Computed values

Compound, Symmetry, System, Method, Remark, Surface energy [J/m2], measured
LuNi4P2, P42/mnm, "(001) surface, 7.1 Å film", GGA-PBEsol, -, 2.16, -
Ga5Mo2, No. 127, "(100)-oriented surface, thickness t = 4.6 Å", DFT-LDA, doubtful: it includes the strain energy of another functional's geometry, 1.67, -
TaSiC2, R3m, "(11-20) surface, 8.0 Å film", GGA-PBE, doubtful: it includes the strain energy of another functional's geometry, 1.91, -
InAg, No. 187, "(11-20)-oriented surface, thickness t = 8.1 Å", GGA-PBE, -, 0.38, -
GdFe2Sb2, I4/mmm, "(101) surface, 3.8 Å film", GGA-PBE, -, 0.79, -
InAlSc4N6, No. 65, "(010)-oriented surface, thickness t = 13.4 Å", PET-MAD-S 1.6+D3(BJ) (machine-learned potential), -, 1.49, -
ordered GeS0.5Te0.5, No. 8, "(010)-oriented surface, thickness t = 6.0 Å", revPBE, doubtful: it includes the strain energy of another functional's geometry, 0.22, -
TiIrSi2, P21/m, "(010) surface, 4.0 Å film", PET-MAD-S 1.6 (machine-learned potential), -, 1.63, -
Mo5As4, No. 87, "(110)-oriented surface, thickness t = 6.8 Å", GGA-PBEsol, -, 1.29, -
HgY, No. 221, "(110)-oriented surface, thickness t = 10.4 Å", GGA-PBEsol, -, 1.04, -
Fe2Mn, No. 164, "(0001)-oriented surface, thickness t = 9.5 Å", PET-OMat-S (machine-learned potential), -, 2.76, -
Nb3CN2, No. 71, "(001)-oriented surface, thickness t = 9.5 Å", PET-OMAD-S (machine-learned potential), -, 1.80, -
ordered GeS0.4Te0.6, No. 8, "(010)-oriented surface, thickness t = 6.0 Å", PET-MAD-S 1.6 (machine-learned potential), -, 0.39, -
TiWO4, No. 31, "(100)-oriented surface, thickness t = 7.1 Å", r2SCAN meta-GGA, -, 1.60, -
Al4Ni, No. 87, "(110)-oriented surface, thickness t = 4.3 Å", MEAM (force field), -, 1.20, -
CsCl-type PbLi, -, "(110)-oriented surface, thickness t = 9.9 Å", GGA-PBE, doubtful: it includes the strain energy of another functional's geometry, 0.44, -
TiNiGe2, Pmn21, "(100) surface, 9.8 Å film", r2SCAN meta-GGA, -, 1.16, -
FeTeS, No. 14, "(001)-oriented surface, thickness t = 8.9 Å", MACE-MPA-0 (machine-learned potential), -, 0.28, -
VAlC2, No. 160, "(11-20)-oriented surface, thickness t = 4.9 Å", GGA-PBE, doubtful: it includes the strain energy of another functional's geometry, 2.09, -
GaAgCs2F6, No. 225, "(110)-oriented surface, thickness t = 9.5 Å", CHGNet 0.3.0 (machine-learned potential), -, 0.24, -
magnesium germanium nitride, No. 156, "(11-20)-oriented surface, thickness t = 6.5 Å", PET-OMat-S (machine-learned potential), -, 1.10, -
alumina, No. 160, "(11-20)-oriented surface, thickness t = 4.5 Å", DFT-LDA, doubtful: it includes the strain energy of another functional's geometry, 2.19, Al2O3 (phase not stated): mean surface energy 0.9 J/m²
TaYC2, No. 166, "(11-20)-oriented surface, thickness t = 8.1 Å", RPBE, doubtful: it includes the strain energy of another functional's geometry, 2.22, -
aluminum nitride, -, "(10-10)-oriented surface, thickness t = 5.4 Å", PBE+D3(BJ), doubtful: it includes the strain energy of another functional's geometry, 2.52, -